Crystal & Method & Energy relative to the quartz analog [kJ/mol per T] \\
\hline
CAN-SiO$_{2}$ (400 K, 8 bar) & PBE-D3(BJ) & 10.4 \\